Q: What does GGA-PBEsol give for 6R-CaSi2 (R-3m) (started as R-3m (form 2))?
A: The energy relative to the R-3m (form 1) structure is -8.72 meV/atom.